Computed values

Calculations on Au3LaCa2 (Cmmm) with r²SCAN yield a states at the Fermi level per eV per atom of its element (Ca 3d) of 0.44, a states at the Fermi level per eV per atom of its element (La 5d) of 0.97, a states at the Fermi level per eV per atom of its element (La 4f) of 0.13 and a states at the Fermi level per eV per atom of its element (Au 5d) of 0.064.
With r2SCAN+rVV10, we obtain for Au2(Se6)(AsF6)2 (P-1) a nearest neighbours (As–F) of 1.74 Å, a nearest neighbours (Se–Se) of 2.36 Å and a nearest neighbours (Au–Se) of 2.42 Å.
With r²SCAN, we obtain for Cu7Ni5La (Imm2) a permittivity at 633 nm (ε1) of -4.1 and a permittivity at 633 nm (ε2) of 20.
Calculations on MgNH (P6/m) with HSE06 yield a calculated band gap of 3.51 eV.
Calculations on In2Mg6N (Fm-3m) with r²SCAN yield a shear modulus of 23.4 GPa, a Young's modulus of 61.5 GPa, a Poisson ratio of 0.31, a density of 3.75 g/cm³, a hydrostatic bulk modulus of 55.3 GPa and a universal anisotropy index of 2.7.
With r²SCAN, we obtain for the 119Sn Mössbauer spectrum of SnInPt4Ba2 (P-3m1) an isomer shift against CaSnO3 or SnO2 (Sn) of 1.47 mm/s, a quadrupole splitting (Sn) of -1.16 mm/s, a field gradient Vzz (Sn) of 14.0 ×10²¹ V/m² and a field gradient's asymmetry (Sn) of 0.00.
Calculations on KBS4O14 (Cc) with r²SCAN yield a calculated band gap of 6.59 eV.
With r²SCAN, we obtain for ZnAu2Ag (Imm2) a reflectance (450 nm) of 54 %, a reflectance (550 nm) of 77 %, a reflectance (633 nm) of 88 % and a reflectance (650 nm) of 89 %.
With r2SCAN shifted to the HSE06 gap, we obtain for CuLaSeS (P21/c) a calculated onset above band gap of 0.06 eV, an onset of direct absorption at 10 per μm of 2.62 eV, a direct absorption at 589 nm of 3.2 per μm and an efficiency of an ideal solar cell 0.5 μm thick by direct absorption of 27.0 %.
With r²SCAN, we obtain for Co3Zr2Si4 (Cmce) a unscreened plasma energy of free electrons of 2.93 eV, a least unscreened plasma energy over polarisations of 2.38 eV, a lowest plasmon of 19.83 eV, a sunlight absorbed by an opaque piece of 48 %, a daylight through a 10 nm film of 29 % and a width of hyperbolic range of 0.00 eV.
With r²SCAN, we obtain for Rh2Mg2Si (P4/mbm) an interband ε2 (0.5 eV) of 8.9, an interband ε2 (0.75 eV) of 9.1, an interband ε2 (1 eV) of 11, an interband ε2 (1.25 eV) of 6.9, an interband ε2 (1.5 eV) of 7.1 and an interband ε2 (2 eV) of 14.
With r²SCAN, we obtain for Ba4KB3N6 (Im-3m) a mean Bader basin volume (K) of 15.5 Å³, a mean Bader basin volume (Ba) of 26.0 Å³, a mean Bader basin volume (B) of 4.0 Å³ and a mean Bader basin volume (N) of 21.5 Å³.